DFT results

1. Mn$_2$Ti Laves phase(0001), outermost layer a half layer of Mn, subsurface Ti: r²SCAN moment within spheres of topmost atoms (Mn) 4.02 μB, moment within spheres of topmost atoms (Ti) 1.17 μB